Simulation summary

Formula  Space group  Method  Remark  Bethe–Salpeter O 1s photoabsorption cross section at the lowest-energy peak [Mb]
Na4SnO4  P-1  the Bethe-Salpeter equation for an X-ray absorption spectrum (on r2SCAN's bands)  at one of O's 4 sites  1.14